First-principles data

clean Mo(110) surface, reaction Hf(OtBu)4 → Hf(OtBu)3* + OtBu* (Hf(OtBu)4 = tetrakis(tert-butoxo)hafnium), supercell area 1.54 nm², p_gas = 10 Pa by transition-state theory on rev-vdW-DF2//r2SCAN+rVV10 (remark: this method missed its lab check on sticking probabilities) => Arrhenius activation energy of the reaction from the adsorbed state at 250 °C 0.40 eV, log10 of the rate constant from the adsorbed state in s⁻¹ at 250 °C 9.7, log10 of the reverse rate constant in s⁻¹ at 250 °C 2.8, base-10 logarithm of the reactive sticking coefficient, 250 °C 0.0
clean Ru(0001) surface, reaction Hf(NMe2)4 → C8H23HfN4* + H* (by C-H scission; Hf(NMe2)4 = tetrakis(dimethylamido)hafnium) at a full inhibitor layer of trimethoxy(propyl)silane (bound by Si(nPr)(OMe)3 → SiC6H15O3* + ½ H2; 1.9 per nm²), supercell area 1.57 nm², p_gas = 10 Pa by transition-state theory on rev-vdW-DF2//r2SCAN+rVV10 (remark: not checked against measurements; with estimated vibrations) => Arrhenius activation energy of the reaction from the adsorbed state at 250 °C 1.31 eV, log10 of the rate constant from the adsorbed state in s⁻¹ at 250 °C -4.0, log10 of the reverse rate constant in s⁻¹ at 250 °C 6.7, base-10 logarithm of the reactive sticking coefficient, 250 °C -18.0
adsorbate-free Si(100) with p(2×2) dimer buckling, reaction SiHCl3 → SiHCl2* + Cl*, supercell area 1.18 nm², p_gas = 10 Pa by transition-state theory on rev-vdW-DF2//r2SCAN+rVV10 (remark: this method missed its lab check on sticking probabilities; a lower path may exist) => Arrhenius activation energy of the reaction from the adsorbed state at 250 °C 0.19 eV, log10 of the rate constant from the adsorbed state in s⁻¹ at 250 °C 10.0, log10 of the reverse rate constant in s⁻¹ at 250 °C -7.4, base-10 logarithm of the reactive sticking coefficient, 250 °C -2.7
amorphous Al₂O₃ film surface with an areal OH density of 7.2/nm², reaction [C4H11O3Si]* + Mo(CO)6 → [C4H11O3Si]Mo(CO)5* + CO at a full inhibitor layer of butyltrihydroxysilane (bound by Si(nBu)(OH)3 + OH* → SiC4H11O3* + H2O; 3.6 per nm²), less one molecule per cell,, supercell area 1.11 nm², p_gas = 10 Pa by transition-state theory on HSE06-D3(BJ)//r2SCAN+rVV10 (remark: not checked against measurements; one patch of a glass that a learned potential made; the reference layer relaxed to a lower form; the slab has a lower form; with estimated vibrations) => Arrhenius activation energy of the reaction from the adsorbed state at 250 °C 1.39 eV, log10 of the rate constant from the adsorbed state in s⁻¹ at 250 °C -0.8, log10 of the reverse rate constant in s⁻¹ at 250 °C 7.4, base-10 logarithm of the reactive sticking coefficient, 250 °C -10.8
clean W(110) surface, reaction MoOCl4 → MoOCl3* + Cl* at a full inhibitor layer of acetic acid (bound by AcOH → C2H3O2* + ½ H2; 7.4 per nm²), less one molecule per cell,, supercell area 1.48 nm², p_gas = 10 Pa by transition-state theory on optB88-vdW//r2SCAN+rVV10 (remark: not checked against measurements; each molecule is taken to wait as the bound ion; the adsorbed precursor is ionized, so this holds only at about one per cell; the inhibitors move aside, over an unknown barrier; the top may be a constrained point on the way into the layer; with estimated vibrations) => Arrhenius activation energy of the reaction from the adsorbed state at 400 °C 1.61 eV, log10 of the rate constant from the adsorbed state in s⁻¹ at 400 °C -0.2, log10 of the one-way (forward) rate per site in s⁻¹ at 400 °C, with no reverse reaction -0.2
hydroxylated m-HfO₂(1̄11) (2.3 terminal OH/nm², 2.3 bridging OH/nm²), reaction O-H* + HfCl4 → O-HfCl3* + HCl, supercell area 1.31 nm², p_gas = 10 Pa by transition-state theory on HSE06-D3(BJ)//r2SCAN+rVV10 (remark: r2SCAN+rVV10 missed its lab check on sticking probabilities; the saddle may be that of another motion; with estimated vibrations) => Arrhenius activation energy of the reaction from the adsorbed state at 250 °C 0.55 eV, log10 of the rate constant from the adsorbed state in s⁻¹ at 250 °C 7.1, log10 of the reverse rate constant in s⁻¹ at 250 °C 12.7, base-10 logarithm of the reactive sticking coefficient, 250 °C 0.0
clean Cu(111) surface, reaction [C2H5S]* + Hf(NMe2)4 → NMe2* + [C2H5S]Hf(NMe2)3 (Hf(NMe2)4 = tetrakis(dimethylamido)hafnium) at a full inhibitor layer of ethanethiol (bound by EtSH → C2H5S* + ½ H2; 6.1 per nm²), supercell area 1.48 nm², p_gas = 10 Pa by transition-state theory on r2SCAN+rVV10 (remark: not checked against measurements; a higher saddle may lie on the way; a surface atom is drawn up, over an unknown barrier; an inhibitor lifts off the surface, over an unknown barrier; from a constrained structure, not a true saddle; includes a rearrangement of the surface; the top may be a constrained point on the way into the layer; with estimated vibrations) => Arrhenius activation energy of the reaction from the adsorbed state at 250 °C 3.05 eV, log10 of the prefactor of the reaction from the adsorbed state in s⁻¹ at 250 °C 9.9, log10 of the rate constant from the adsorbed state in s⁻¹ at 250 °C -19.5, log10 of the reverse rate constant in s⁻¹ at 250 °C 5.0, base-10 logarithm of the reactive sticking coefficient, 250 °C -34.8
amorphous TiO₂ film surface with an areal OH density of 4.1/nm², reaction O-H* + HfCl4 → O-HfCl3* + HCl at a full inhibitor layer of (dimethylamino)trimethylsilane (bound by SiMe3(NMe2) + H* → SiC3H9* + C2H7N; 3.4 per nm²), less one molecule per cell,, supercell area 1.46 nm², p_gas = 10 Pa by transition-state theory on r2SCAN+rVV10 (remark: not checked against measurements; one patch of a glass that a learned potential made; with estimated vibrations) => Arrhenius activation energy of the reaction from the adsorbed state at 250 °C 0.94 eV, log10 of the prefactor of the reaction from the adsorbed state in s⁻¹ at 250 °C 13.1, log10 of the rate constant from the adsorbed state in s⁻¹ at 250 °C 4.1, log10 of the reverse rate constant in s⁻¹ at 250 °C 10.3, base-10 logarithm of the reactive sticking coefficient, 250 °C 0.0
monoclinic ZrO₂(1̄11), hydroxylated (4.5 bridging OH per nm²), reaction MoCl5 → MoCl4* + Cl* at a full inhibitor layer of trimethoxy(propyl)silane (bound by Si(nPr)(OMe)3 + H* → SiC5H13O2* + CH4O; 2.3 per nm²), supercell area 1.33 nm², p_gas = 10 Pa by transition-state theory on HSE06-D3(BJ)//r2SCAN+rVV10 (remark: not checked against measurements; a higher saddle may lie on the way; from a constrained structure, not a true saddle; with estimated vibrations) => Arrhenius activation energy of the reaction from the adsorbed state at 400 °C 2.77 eV, log10 of the rate constant from the adsorbed state in s⁻¹ at 400 °C -8.4, base-10 logarithm of the reactive sticking coefficient, 400 °C -21.1
methyl-functionalized amorphous SiO₂ (model of SiOCH) with 2.8 Si-CH₃/nm² and 1.4 OH/nm², reaction O-H* + HfCl4 → O-HfCl3* + HCl at a full inhibitor layer of (dimethylamino)trimethylsilane (bound by SiMe3(NMe2) + H* → SiC3H9* + C2H7N; 0.7 per nm²), supercell area 1.45 nm², p_gas = 10 Pa by transition-state theory on rev-vdW-DF2//r2SCAN+rVV10 (remark: not checked against measurements; one patch of a glass that a learned potential made; the slab may have a lower form; with estimated vibrations) => Arrhenius activation energy of the reaction from the adsorbed state at 250 °C 0.58 eV, log10 of the rate constant from the adsorbed state in s⁻¹ at 250 °C 7.1, log10 of the reverse rate constant in s⁻¹ at 250 °C 9.5, Arrhenius activation energy for desorption of the gaseous product at 250 °C 0.23 eV, log10 of the desorption rate constant of the gaseous product in s⁻¹ at 250 °C 11.7, base-10 logarithm of the reactive sticking coefficient, 250 °C -6.5
β-Si3N4(0001) with 6.0 OH and 6.0 NH per nm², reaction O-H* + Ru(dmpd)2 → O-Ru(dmpd)* + Hdmpd (Ru(dmpd)2 = bis(2,4-dimethylpentadienyl)ruthenium), 1.50 nm² cell, gas at 10 Pa by transition-state theory on optB88-vdW//r2SCAN+rVV10 (remark: r2SCAN+rVV10 missed its lab check on sticking probabilities; a lower path may exist; the saddle may be that of another motion; the slab has a lower form) => Arrhenius activation energy of the reaction from the adsorbed state at 250 °C 0.90 eV, log10 of the rate constant from the adsorbed state in s⁻¹ at 250 °C 4.2, log10 of the reverse rate constant in s⁻¹ at 250 °C 8.7, base-10 logarithm of the reactive sticking coefficient, 250 °C -5.2
pristine TiN(100), reaction Ru(PhEt)(Et-chd) → Ru(PhEt)* + Et-chd* (Ru(PhEt)(Et-chd) = (1-ethyl-1,4-cyclohexadiene)(ethylbenzene)ruthenium) at a full inhibitor layer of 3-hexyne (bound by hexyne → C6H9* + ½ H2; 2.8 per nm²), less one molecule per cell,, supercell area 1.78 nm², p_gas = 10 Pa by transition-state theory on rev-vdW-DF2//r2SCAN+rVV10 (remark: not checked against measurements; a spectator ligand has slipped on or left its metal; from a constrained structure, not a true saddle; with estimated vibrations) => Arrhenius activation energy of the reaction from the adsorbed state at 250 °C 2.31 eV, log10 of the rate constant from the adsorbed state in s⁻¹ at 250 °C -8.3, log10 of the reverse rate constant in s⁻¹ at 250 °C -13.0, base-10 logarithm of the reactive sticking coefficient, 250 °C -20.3
amorphous InGaZnO₄ film surface with an areal OH density of 6.9/nm², reaction OH* + BuSH → SBu* + H2O (BuSH = butanethiol), supercell area 1.16 nm², p_gas = 10 Pa by transition-state theory on r2SCAN+rVV10 (remark: this method missed its lab check on sticking probabilities; one patch of a glass that a learned potential made; the slab has a lower form) => Arrhenius activation energy of the reaction from the adsorbed state at 250 °C 0.21 eV, log10 of the prefactor of the reaction from the adsorbed state in s⁻¹ at 250 °C 12.6, log10 of the rate constant from the adsorbed state in s⁻¹ at 250 °C 10.6, base-10 logarithm of the reactive sticking coefficient, 250 °C -0.1
bare Pt(111), reaction [C2H3O2]* + MoCl5 → Cl* + [C2H3O2]MoCl4* at a full inhibitor layer of acetic acid (bound by AcOH → C2H3O2* + ½ H2; 7.2 per nm²), less one molecule per cell,, 1.67 nm² cell, gas at 10 Pa by transition-state theory on rev-vdW-DF2//r2SCAN+rVV10 (remark: not checked against measurements; each molecule is taken to wait as the bound ion; the adsorbed precursor is ionized, so this holds only at about one per cell; with estimated vibrations) => Arrhenius activation energy of the reaction from the adsorbed state at 400 °C 0.95 eV, log10 of the rate constant from the adsorbed state in s⁻¹ at 400 °C 4.8, log10 of the one-way (forward) rate per site in s⁻¹ at 400 °C, with no reverse reaction 0.4
model native oxide of Mo: a-MoO₃, 4.1 OH nm⁻², reaction O-H* + Ru(EtCp)(NC4H4) → O-Ru(EtCp)* + pyrrole (Ru(EtCp)(NC4H4) = (ethylcyclopentadienyl)(pyrrolyl)ruthenium), supercell area 1.46 nm², p_gas = 10 Pa by transition-state theory on HSE06-D3(BJ)//r2SCAN+rVV10 (remark: r2SCAN+rVV10 missed its lab check on sticking probabilities; an upper limit; from a constrained structure, not a true saddle; one patch of a glass that a learned potential made; with estimated vibrations) => Arrhenius activation energy of the reaction from the adsorbed state at 250 °C 1.08 eV, log10 of the rate constant from the adsorbed state in s⁻¹ at 250 °C 2.2, base-10 logarithm of the reactive sticking coefficient, 250 °C -4.0
clean Co(0001) surface, reaction Ru(tmm)(CO)3 → C7H5O3Ru* + H* (by C-H scission; Ru(tmm)(CO)3 = tricarbonyl(trimethylenemethane)ruthenium) at a full inhibitor layer of (dimethylamino)trimethylsilane (bound by SiMe3(NMe2) → SiC5H14N* + ½ H2; 2.0 per nm²), less one molecule per cell,, supercell area 1.47 nm², p_gas = 10 Pa by transition-state theory on optB88-vdW//r2SCAN+rVV10 (remark: not checked against measurements; an unconfirmed saddle; with estimated vibrations) => Arrhenius activation energy of the reaction from the adsorbed state at 250 °C 0.62 eV, log10 of the rate constant from the adsorbed state in s⁻¹ at 250 °C 6.9, base-10 logarithm of the reactive sticking coefficient, 250 °C 0.0